Calculated properties

| formula | symmetry | case | method | remark | result |
|---|---|---|---|---|---|
| MoWO6 | Cmmm | - | PET-OMat-S (machine-learned potential) | - | lowest optical phonon at the zone centre (negative if imaginary) -285.8 cm⁻¹ |
| Au2PdIn3Sn6 | Cm | - | MACE-MPA-0 (machine-learned potential) | without LO-TO splitting | highest zone-center phonon 148 cm-1 |
| C15 Laves phase Pd2Ba | Fd-3m | on the lattice of BaRh2 | PBE | - | longitudinal speed of sound in a polycrystal 3.934 km/s; transverse speed of sound in a polycrystal 1.915 km/s; elastic Debye temperature 231.3 K |
| Li2O | Fm-3m | +1.2% biaxial strain in the (001) plane | r2SCAN+D3(BJ) | doubtful | lowest optical phonon at the zone centre (negative if imaginary) 469.0 cm⁻¹ |
| Cd3HgS4 | Cm | - | Stillinger-Weber (force field) | - | volume 24.9 Å³/atom |
| WMoCaSrO8 | I-4 | +2% biaxial strain in the (001) plane | HSE06@PBE | - | calculated band gap 5.54 eV |
| B3N2P | Imm2 | +1.6% uniaxial strain along [100] | LDA | - | volume 7.6 Å³/atom |
| Zr3SnS8 | - | sheet | PBE | - | formation energy -1.22 eV/atom |
| InB5N6 | Cm | - | r²SCAN | - | mean distance from the B site to its 4 nearest neighbours 1.682 Å |
| WMo2Zr3N6 | P3m1 | - | r²SCAN | doubtful: it includes the strain energy of another functional's geometry | formation energy -0.89 eV/atom |
| AlInCu2O4 | Imm2 | +1% biaxial strain in the (100) plane | PBE | - | energy relative to the unstrained cell 2.339 meV/atom; mean in-plane stress, positive in tension 3.246 GPa |
| Mo2SeTe3 | P3m1 | - | HSE06@PBE | - | calculated band gap 0.99 eV |
| InSb3Se2Te4 | Pm | - | PET-OMat-S+D3(BJ) (machine-learned potential) | without LO-TO splitting | highest zone-center phonon 174 cm-1 |
| GaInPAs | P3m1 | at 3 GPa | PET-OMAD-S (machine-learned potential) | - | lowest optical phonon at the zone centre (negative if imaginary) 43.25 cm⁻¹ |
| In2Sb2S3Te3 | Cm | - | LAK | doubtful | hole mass (harmonic mean over directions) 0.434 m_e |
| kotulskite (PdTe) | - | - | PBE | without LO-TO splitting | highest zone-center phonon 167 cm-1 |
| Al4ZrBaGe4 | P2/m | -1% biaxial strain in the (001) plane | PBE | - | volume 22.0 Å³/atom |
| RuNiBi2 | P-3m1 | - | vdW-DF-C09 | - | elastic constant C13 92.39 GPa; elastic constant C33 182.6 GPa; elastic constant C44 66.22 GPa; Poisson's ratio (Hill average) 0.333; longitudinal speed of sound in a polycrystal 3.796 km/s; transverse speed of sound in a polycrystal 1.898 km/s |
| WMo3S8 | Pmm2 | +3% biaxial strain in the (010) plane | PBE+D3(BJ) | - | longest distance from W to its first shell of neighbours 2.425 Å; strain normal to the (010) plane -0.963 % |
| MgSrBaTeO6 | F-43m | - | HSE06@PBE | - | calculated smallest direct gap 4.034 eV |
| La2GaAlO6 | P4/mmm | - | r²SCAN | - | calculated band gap 3.95 eV |
| Nb3CN2 | P-6m2 | - | r²SCAN | - | density of states within about 0.2 eV of the Fermi level 0.397 states/eV per atom |
| D03 SnNi3 | - | - | PW91 | - | density of states within about 0.2 eV of the Fermi level 0.673 states/eV per atom; mean Fermi velocity 4.861 10⁵ m/s |
| ZrGe2N4 | R3m | -1.5% uniaxial strain along [0001] | PET-OMAD-S+D3(BJ) (machine-learned potential) | - | volume 11.0 Å³/atom |